{"compound": "dissociation of SiF2 into SiF and F in the gas phase", "method": "CCSD(T)//ωB97X-D3(BJ)", "remark": "not checked against measurements", "dissociation energy at 0 K [eV]": 6.62}
{"compound": "Ta(CH3O)2(NH3) adsorbed on N-terminated ε-TaN(10-11)", "method": "RPBE//rev-vdW-DF2", "remark": "the same calculation in rev-vdW-DF2 missed its lab check", "ΔE_f (vs. Ta(s), CH4(g), H2O(g), NH3(g), H2(g)) [eV]": -0.37}
{"compound": "a-InGaZnO4 cooled at a rate of 270 × 10¹² K/s", "system": "O atom (bonded to 3 In and 1 Zn; 2.76 Å from the defect) at interstitial H (charge -1; as H on metal; nearest metals Zn at 1.6 Å, In at 1.9 Å, Zn at 2.9 Å, In at 3.1 Å and Ga at 3.2 Å)", "method": "r²SCAN", "remark": "not checked against measurements; a learned potential made the glass; usually not the lowest form at this charge; without the cell's charged background, about 0.2 eV higher per unit of positive charge; with the core hole its sign may differ", "O 1s binding energy shift without final-state effects, relative to the O average in the defect-free film [eV]": 0.11, "initial-state chemical shift of the O 1s XPS binding energy from the same atom's defect-free value [eV]": -0.27}
{"compound": "SiFI adsorbed on the NiSi (010) facet terminated by nickel and silicon (b axis shortest, c axis longest)", "method": "RPBE//rev-vdW-DF2", "remark": "the same calculation in rev-vdW-DF2 missed its lab check; some starts fell apart, so it may be short-lived", "reaction energy of formation from gaseous HF, SiH4, HI and H2 [eV]": -2.45}
{"compound": "CO adsorbed on Si-terminated tetragonal MoSi2(112)", "method": "r2SCAN+rVV10//rev-vdW-DF2", "remark": "the same calculation in rev-vdW-DF2 missed its lab check", "chemisorption or physisorption energy (negative if bound) [eV]": -0.72, "formation energy E_f with respect to gaseous CH4, H2O and H2 [eV]": 2.36}
{"compound": "δ-Ni2Si(100) slab in which one Si atom 3.1 Å below the Ni-terminated surface is replaced by Cu", "system": "axes b < a < c", "method": "RPBE on rescaled rev-vdW-DF2 geometries", "remark": "the same calculation in rev-vdW-DF2 missed its lab check on pure metals", "E_seg (vs. equivalent site 3.5 Å deep, negative when this site is preferred) [eV]": 0.16}
{"compound": "clean MgO(100) surface", "system": "O atom (bonded to H and C, and to Mg of the surface) of intact adsorbed HCOOH, coverage 0.71 per nm²", "method": "HSE06 ΔSCF on r2SCAN+rVV10 geometries", "remark": "at best metastable, as a reacted form is lower", "O 1s binding energy (referenced to the vacuum level of the adsorbate-free surface, calibrated to one measured line) [eV]": 537.14, "O 1s binding energy shift relative to the substrate peak [eV]": 3.45}
{"compound": "initially clean Au(100) after adsorption of 5.9 Br atoms per nm²", "system": "reaction Br(g) → Br(surface), 1.34 nm² cell", "method": "RPBE//r2SCAN+rVV10", "remark": "r2SCAN+rVV10 missed its lab check", "average reaction energy from zero to this coverage [eV]": -1.79}